Computed values

PBEsol run on MoPd3 (P63/mmc) finished: calculated energy gap = 0.00 eV